Computed values

When KSb [P21/c] is calculated with r²SCAN+rVV10, the electron density-of-states effective mass is 0.77 mₑ, the m*e along the lightest axis is 0.39 mₑ, the electron effective mass in the heaviest direction is 0.71 mₑ, the energy separation to the next conduction band at the CBM is 0.60 eV, the density of states effective mass of holes mdh is 3.36 mₑ and the hole effective mass in the lightest direction is 0.98 mₑ.
When ZrGeTe4 [Cmc21] is calculated with r²SCAN+rVV10, the electron density-of-states effective mass is 0.67 mₑ, the m*e along the lightest axis is 0.33 mₑ, the electron effective mass in the heaviest direction is 0.50 mₑ, the energy separation to the next conduction band at the CBM is 0.00 eV, the density of states effective mass of holes mdh is 0.52 mₑ and the hole effective mass in the lightest direction is 0.31 mₑ.
We ran r²SCAN+D4 on β-CuI [P-3m1] and found that its electron density-of-states effective mass is 0.26 mₑ, its closest approach in energy of the next band to the lowest conduction band in the vicinity of the CBM is 1.25 eV, its m*e along the lightest axis is 0.19 mₑ, its electron effective mass in the heaviest direction is 0.31 mₑ, its energy separation to the next conduction band at the CBM is 1.34 eV and its density of states effective mass of holes mdh is 3.94 mₑ. Experiment gives CuI (cubic (Td)) an electron mass of 0.3 m_e (single crystal).
We ran r²SCAN+rVV10 on InSeBr [Pmn21] and found that its electron density-of-states effective mass is 0.27 mₑ, its m*e along the lightest axis is 0.24 mₑ, its electron effective mass in the heaviest direction is 0.31 mₑ, its energy separation to the next conduction band at the CBM is 0.67 eV, its density of states effective mass of holes mdh is 2.02 mₑ and its hole effective mass in the lightest direction is 1.22 mₑ.
We ran r²SCAN+rVV10 on cubic Cs2AgSbCl6 and found that its electron density-of-states effective mass is 0.93 mₑ, its m*e along the lightest axis is 0.37 mₑ, its electron effective mass in the heaviest direction is 0.37 mₑ, its energy separation to the next conduction band at the CBM is 2.10 eV, its density of states effective mass of holes mdh is 1.12 mₑ and its hole effective mass in the lightest direction is 0.42 mₑ.
We ran r2SCAN on SrMnSbF [P4/nmm] and found that its electron density-of-states effective mass is 3.64 mₑ, its m*e along the lightest axis is 1.62 mₑ, its electron effective mass in the heaviest direction is 6.82 mₑ, its energy separation to the next conduction band at the CBM is 0.00 eV, its density of states effective mass of holes mdh is 3.73 mₑ and its hole effective mass in the lightest direction is 0.38 mₑ.
We ran r²SCAN+rVV10 on ThAsBr [Pmmn] and found that its electron density-of-states effective mass is 4.46 mₑ, its m*e along the lightest axis is 0.59 mₑ, its electron effective mass in the heaviest direction is 9.30 mₑ, its energy separation to the next conduction band at the CBM is 0.50 eV, its density of states effective mass of holes mdh is 1.30 mₑ and its hole effective mass in the lightest direction is 0.17 mₑ.
We ran r2SCAN on Ba3AgAuO5 [C2/c] and found that its electron density-of-states effective mass is 8.69 mₑ, its m*e along the lightest axis is 1.80 mₑ, its electron effective mass in the heaviest direction is 29.93 mₑ, its energy separation to the next conduction band at the CBM is 1.33 eV, its density of states effective mass of holes mdh is 7.71 mₑ and its hole effective mass in the lightest direction is 0.32 mₑ.
When GeCl2 [Pbcn] is calculated with r2SCAN, the electron density-of-states effective mass is 0.56 mₑ, the m*e along the lightest axis is 0.47 mₑ, the electron effective mass in the heaviest direction is 0.78 mₑ, the energy separation to the next conduction band at the CBM is 0.42 eV, the density of states effective mass of holes mdh is 0.88 mₑ and the hole effective mass in the lightest direction is 0.68 mₑ.
When β-TeO3 is calculated with r²SCAN+rVV10, the electron density-of-states effective mass is 0.51 mₑ, the m*e along the lightest axis is 0.44 mₑ, the electron effective mass in the heaviest direction is 0.58 mₑ, the density of states effective mass of holes mdh is 10.18 mₑ, the hole effective mass in the lightest direction is 2.73 mₑ and the mh* along the heaviest direction is 3.57 mₑ.
We ran r2SCAN on Pb3Se2Br2 [R-3m] and found that its electron density-of-states effective mass is 0.35 mₑ, its m*e along the lightest axis is 0.21 mₑ, its electron effective mass in the heaviest direction is 1.28 mₑ, its energy separation to the next conduction band at the CBM is 1.30 eV, its density of states effective mass of holes mdh is 0.49 mₑ and its hole effective mass in the lightest direction is 0.36 mₑ.
We ran r²SCAN+rVV10 on SbSeI [Pnma] and found that its electron density-of-states effective mass is 1.03 mₑ, its m*e along the lightest axis is 0.20 mₑ, its electron effective mass in the heaviest direction is 1.02 mₑ, its energy separation to the next conduction band at the CBM is 0.11 eV, its density of states effective mass of holes mdh is 3.59 mₑ and its hole effective mass in the lightest direction is 0.92 mₑ.